Q: What does r²SCAN give for Pd5Cu2Ag (I4/mmm)?
A: The NN Cu–Ag separation is 2.71 Å, the NN Pd–Cu separation is 2.71 Å and the shortest Pd–Pd distance is 2.71 Å.

Q: What does r²SCAN give for Sr4MgGa2 (R-3m)?
A: The wavelength of the reflectance dip is 630 nm and the reflectance at the dip is 48 %.

Task: estimate the r2SCAN+rVV10 result for C15H20Cl2N2Ru (P-1).
Answer: cell volume per atom 9.2 Å³ per atom

Q: What does r²SCAN give for HfZr6Ti2 (P6/mmm)?
A: The interband imaginary permittivity ε″ at 0.5 eV is 52, the interband imaginary permittivity ε″ at 0.75 eV is 42, the interband imaginary permittivity ε″ at 1 eV is 43, the interband imaginary permittivity ε″ at 1.25 eV is 34, the interband imaginary permittivity ε″ at 1.5 eV is 29 and the interband imaginary permittivity ε″ at 2 eV is 26.